First-principles data

Q: What does r2SCAN give for MgGa2C2 [P-6m2]?
A: The calculated Eg is 0.00 eV.